Formula	Space group	Case	Theory	Remark	Result
In₃Ga₃Al₂Sb₈	Cm	neutral fluorine interstitial, relative to the pure elements, supercell of 48 atoms	PBEsol+D3(BJ)	doubtful: it includes the strain energy of another functional's geometry	formation energy -2.61 eV
MgBeSe₂	P3m1	-	r²SCAN	-	mean atomic volume 21.6 Å3/atom
antiperovskite Cr₃PtN	-	tin at the platinum position, 14.3% Sn substitution	r²SCAN	doubtful	DOS near EF (about ±0.4 eV) 0.794 states/eV per atom; near-EF spin polarization 56.33 %; largest local spin magnetic moment μ_spin 2.541 μB
LiSc₂BiO₆	R3	-	r²SCAN+D3(BJ)	-	mean electronic dielectric constant ε∞ 4.538; directionally averaged long-wavelength refractive index 2.130
Ti2TaAl3	Cmmm	(010) surface, 5.9 Å film	MS-B86bl	doubtful: it includes the strain energy of another functional's geometry	surface energy per unit area 1.72 J/m^2
Ti₃PtC₂	P6₃/mmc	boron at the carbon position, on 1 of 16 sublattice sites	r²SCAN	-	DOS near EF (about ±0.4 eV) 0.518 states/eV per atom
Ga4Al4ON7	Cm	far pair	optB88-vdW	doubtful: it includes the strain energy of another functional's geometry	pair binding energy (negative = bound) 0.298 eV
PbSnSe2	P4/nmm	(101) surface, 8.0 Å film	HSE03	-	calculated lowest direct bandgap 1.148 eV
actinium oxybromide	P4/nmm	(101) surface plane, 11.1 Å thick film	r²SCAN	-	electron affinity 0.79 eV
Co₄Pd	R-3m	-	HSE06	-	DOS near EF (about ±0.2 eV) 0.524 states/eV per atom; near-EF spin polarization -60.28 %; largest local spin magnetic moment μ_spin 2.113 μB
NiAg₂Al₄	I4mm	neutral nickel antisite on the silver site (site 2 of 2), relative to the pure elements, supercell of 35 atoms	PBEsol	-	formation energy -0.61 eV
Bi₃Te₄	R-3m	-	r²SCAN+D4+SOC	-	calculated energy gap 0.00 eV